a (101) superlattice of rutile TiO2 and HfO2, 3 and 1 cation planes in turn, stress-free, space group P21/c, the ideal rutile cell's axes | PBEsol on r2SCAN+rVV10 geometries (remark: not checked against measurements; the rutile cell can't hold a distortion that may lower it) | average BEC of Ti along a 6.06 e | mean Born charge of titanium in the b direction 6.26 e | average c-axis Born charge of titanium 6.96 e | average BEC of Hf along a 5.50 e | mean Born charge of hafnium in the b direction 5.44 e | average c-axis Born charge of hafnium 7.74 e